Computed values

We ran HSE06 on manganese at the indium position in bixbyite indium oxide (Ia-3, cubic) (on the In site with 6 O neighbours at a mean 2.18 Å, net spin 3 μB at charge +1 and 4 μB at charge 0, in a metastable form at charge 0) and found that its transition level above valence band (+1/0) is 1.90 eV and its transition level below conduction band (+1/0) is 0.70 eV. We ran r²SCAN+rVV10 on the reaction N-H* + Ge(OEt)4 → N-Ge(OEt)3* + EtOH (first ligand exchange) on β-Si3N4(0001) with 6.0 NH2 and 6.0 NH per nm² (1.50 nm² cell) and found that its highest occupied level of the slab (after the step, with any gaseous product gone, relative to vacuum) is -4.26 eV, its lowest unoccupied level of the slab (after the step, with any gaseous product gone, relative to vacuum) is -0.56 eV and its change in the cell's outward dipole (after the step, with any gaseous product gone, from the surface before the step) is -0.01 e Å. When the decomposition of surface-bound MoO2Br2 to surface-bound MoOBr2 and O on Mo(321) with 5.4 coadsorbed Al atoms per nm² (1.11 nm² cell) is calculated with harmonic transition-state theory on rev-vdW-DF2 (remark: this method missed its lab check on clean surfaces' barriers; may be too fast, as any rise to the separated fragments isn't counted), the log10 of the reaction probability per collision from the gas (300 °C) is 0.0. When the reaction NH3 → NH2* + H* (dissociative adsorption) on bare siloxane-terminated α-quartz SiO2(0001) (1.44 nm² cell) is calculated with r²SCAN+rVV10 (remark: another bond may react more easily; may be largely strain), the change in the cell's outward dipole (with the products adsorbed, from the surface before the step) is 0.32 e Å. We ran r²SCAN molecular dynamics on the recoil ejection of HfCl2 from the surface of rearranged form of bare monoclinic HfO2(001), then modified (O replaced by 2 Cl: 2.8 per nm²) (kick along the outward normal to the group HfCl2 as a whole with ligands that it shared with its neighbours, which has 3 Hf-O and 2 Cl-Hf bonds to the surface and whose Hf lies 2.27 Å below the highest atom, 1.06 nm² cell at 0 K, one trajectory after a recoil of 11.56 eV, the departing fragment being the kicked atoms with any ligands that hung on them, less any that have broken away) (remark: may be off, as the trajectory didn't conserve energy well) and found that its magnetic moment within the departing fragment's atomic spheres (at 20.04 fs) is 0.00 μB, its magnetic moment within the departing fragment's atomic spheres (at 38.04 fs) is 0.00 μB, its magnetic moment within the departing fragment's atomic spheres (at 62.04 fs) is 0.00 μB, its magnetic moment within the departing fragment's atomic spheres (at 92.04 fs) is 0.00 μB, its magnetic moment within the departing fragment's atomic spheres (at 131.04 fs) is 0.00 μB and its magnetic moment within the departing fragment's atomic spheres (at 182.04 fs) is 0.00 μB. We ran HSE06 (partly with r²SCAN force constants) + T-matrix and Boltzmann transport on rhodium at the gallium position in beta-gallium oxide (octahedral Ga site, neutral, 1e20 defects/cm³) (remark: the same calculation in r2SCAN missed its lab check) and found that its mean phonon-defect scattering rate (1.5 THz) is 0.50 ns⁻¹, its mean phonon-defect scattering rate (2 THz) is 1.7 ns⁻¹, its mean phonon-defect scattering rate (3 THz) is 5.2 ns⁻¹, its mean phonon-defect scattering rate (4 THz) is 22 ns⁻¹ and its mean phonon-defect scattering rate (6 THz) is 27 ns⁻¹. We ran r²SCAN+rVV10 on rev-vdW-DF2 geometries on an ordered monolayer of the carboxylic acid C9H18O2 (R-COOH → RCOO* + ½ H2, R = octyl) on bare Nb(110) (4.34 molecules per nm², 1 per cell) (remark: this kind of calculation missed its lab check; such changes were mostly too negative; a carboxylate has bent over, and binds through its carbon too) and found that its change in work function on coating is -1.37 eV. We ran LAK on r²SCAN geometries on InP (F-43m) with As on 1.56% of the P sites (3.1×10²⁰ cm⁻³) (periodic array of neutral dopants, at the undoped r2SCAN+rVV10 lattice, no spin-orbit coupling) (remark: not checked against measurements) and found that its dopant scattering potential for electrons (rms matrix element times cell volume, between states 0.93 Å⁻¹ apart and 0.88 eV from the band edge) is 11 eV Å³. We ran HSE06 on N on O's site next to S on O's site in wurtzite ZnO (P63mc) (charge 0, spin 1/2, about Cs symmetry, nucleus: N with 4 Zn at 1.97 to 1.98 Å, part of the defect and with the most spin) and found that its net p spin on the atom (in its PAW sphere) is 0.453 electrons. When dissolved Si in ZrB2 (P6/mmm) (rich limits set by the pure elements or spontaneous vacancies, ignoring other compounds) is calculated with PBEsol on r²SCAN geometries (remark: the same calculation in r2SCAN missed its lab check; may not be converged with the cell's size; this route is in doubt), the equilibrium activation energy of diffusion by Zr vacancies, from its most stable site (Zr-rich) is 14.82 eV and the equilibrium activation energy of diffusion by Zr vacancies, from its most stable site (B-rich) is 6.71 eV. When a nitrogen interstitial defect in zinc-blende gallium arsenide (net spin 1 μB at charge 0 and 0 μB at charge -1) is calculated with DD-r²SCAN (remark: such values missed their lab check), the emission width at 0 K (hole capture at charge -1) is 0.15 eV. We ran HSE06 on cadmium at the zirconium position in zircon (ZrSiO4) (remark: this charge state isn't settled) and found that its distance from the Cd atom to its nearest neighbour, O (charge +2) is 2.05 Å, its displacement of the Cd atom from the lattice site (charge +2) is 0.37 Å, its distance from the Cd atom to its nearest neighbour, O (charge 0) is 2.15 Å, its displacement of the Cd atom from the lattice site (charge 0) is 0.24 Å, its distance from the Cd atom to its nearest neighbour, O (charge -2) is 2.23 Å and its displacement of the Cd atom from the lattice site (charge -2) is 0.00 Å. When an O atom (bonded to 1 In and 2 Ga; 3.24 Å from the defect) at an O vacancy (charge 0; the missing O was bonded to 1 In and 2 Ga; nearest metals In at 1.7 Å, Ga at 1.8 Å, Ga at 2.8 Å, Ga at 3.1 Å and In at 3.3 Å) in amorphous In-Ga oxide (In:Ga = 1:2) is calculated with HSE06 on r²SCAN geometries (remark: such values missed their lab check; a learned potential made the glass; includes a lasting rearrangement of the glass), the quadrupole coupling C_Q of ¹⁷O is 5.30 MHz. When perovskite KTaO3 ((111) film at +2% biaxial strain, space group Cm, pseudocubic axes a ≤ b ≤ c) is calculated with PBEsol (remark: the same calculation in r2SCAN+rVV10 missed its lab check; functionals disagree on how polar it is; the cell is polar, so this may be a frozen ferroelectric's response; r2SCAN+rVV10 missed a lab check of how strain shifts anatase's soft mode; the soft mode is very sensitive to the pseudopotentials), the soft-mode frequency along a is 86 cm-1, the soft-mode frequency along b is 86 cm-1, the soft-mode frequency along c is 136 cm-1, the soft-mode share of the ionic permittivity along a is 0.63, the soft-mode share of the ionic permittivity along b is 0.63 and the soft-mode share of the ionic permittivity along c is 0.74. When a Zn atom (bonded to 5 O at 1.92 to 2.22 Å) in amorphous gallium zinc oxide with an atomic Ga:Zn ratio of 5:1 (defect-free, quenched sample 3) is calculated with r²SCAN with semicore states (remark: such values missed their lab check; a learned potential made the glass), the quadrupole coupling C_Q of ⁶⁷Zn is -20.5 MHz. When a Zn atom (bonded to 4 O at 1.90 to 2.00 Å) in amorphous gallium zinc oxide with an atomic Ga:Zn ratio of 1:2 (defect-free, quenched sample 7) is calculated with r²SCAN with semicore states (remark: such values missed their lab check; a learned potential made the glass), the quadrupole coupling C_Q of ⁶⁷Zn is 15.3 MHz. We ran harmonic transition-state theory on RPBE//rev-vdW-DF2 on the reaction Cu(P(CH3)3)(acac)* → Cu(P(CH3)3)* + acac* on Al-terminated θ-CuAl2(001) precovered with 8.2 O per nm² (1.83 nm² cell, acac: acetylacetonate) (remark: the surface itself rearranges; the layer rearranges into a lower form than its reference; it may split as it lands; the layer has a lower arrangement that the search missed; the saddle has no imaginary mode on a rigid slab; counts from the reactant's rearranged layer; the search may have missed a lower arrangement of the layer; the saddle is mainly another motion than the bond's breaking) and found that its log10 of the forward rate constant in s⁻¹ (200 °C) is 11.4, its log10 of the forward rate constant in s⁻¹ (300 °C) is 11.5 and its log10 of the forward rate constant in s⁻¹ (400 °C) is 11.6. We ran rev-vdW-DF2 on the elementary step H2* + F* → HF* + H* on Mo5Si3(110) with Si termination (remark: this method missed its lab check; DFT didn't follow the whole path) and found that its activation barrier from the separately adsorbed reactants is 0.90 eV. We ran transition-state theory on RPBE with r²SCAN+rVV10's prefactor on a single W adatom on the Ru(0001) surface whose outermost layer is one-quarter Mo (remark: not checked against measurements; the added element's arrangement is assumed) and found that its rate per path of hopping in the easiest direction (25 °C) is 1e-05 s⁻¹, its rate per path of hopping in the easiest direction (100 °C) is 0.033 s⁻¹, its rate per path of hopping in the easiest direction (250 °C) is 330 s⁻¹ and its rate per path of hopping in the easiest direction (400 °C) is 54000 s⁻¹. We ran rev-vdW-DF2 on zinc cluster (n = 4) on a bare GaN(10-10) substrate (unreacted with the surface) (remark: the same calculation in r2SCAN+rVV10 missed its lab check) and found that its energy of the heaped or upright form less the flat-lying form is 0.59 eV. We ran HSE06 on r²SCAN geometries on an O atom (bonded to 2 In and 1 Ga; 3.79 Å from the defect) at an O vacancy (charge +2; the missing O was bonded to 3 Ga; nearest metals Ga at 2.2 Å, Ga at 2.6 Å, Ga at 2.9 Å, Ga at 3.1 Å and Ga at 3.1 Å) in amorphous In-Ga oxide (In:Ga = 1:5) (remark: such values missed their lab check; a learned potential made the glass) and found that its quadrupole coupling C_Q of ¹⁷O is 4.81 MHz. We ran ωB97M-V/SMD//B3LYP-D4 on the Si(SiH3)3-SiH3 silicon model cluster with its Si-Si bond oxidized by H2O2 + F⁻ in aqueous solution (3 further explicit waters, etchant at 1 mol/L, its parts already together, multistep oxidation) (remark: this method missed its lab check; no saddle was found, so a constrained structure stands in for it) and found that its electronic energy of the first transition state relative to the separated reactants (Si-F forms and Si-Si breaks) is 9.7 kJ/mol. When adsorbed SiH3CH3 → adsorbed SiH2CH3 + adsorbed H on Ni/Si-terminated NiSi(111) bearing 1.9 acac ligands per nm² (1.54 nm² cell, acac: acetylacetonate) is calculated with harmonic transition-state theory on RPBE//rev-vdW-DF2, the log10 of the backward rate constant in s⁻¹ (300 °C, per site at unit coverages) is 2.2 and the log10 of the reaction probability per collision from the gas (300 °C, if the layer doesn't block it) is -9.6. We ran r²SCAN with semicore states on an O atom (bonded to 2 Ga and 2 Zn at 1.84 to 2.34 Å) in amorphous In-Ga-Zn oxide (In:Ga:Zn = 2:3:1) (defect-free, quenched sample 3) (remark: such values missed their lab check; a learned potential made the glass) and found that its quadrupole coupling C_Q of ¹⁷O is -3.29 MHz.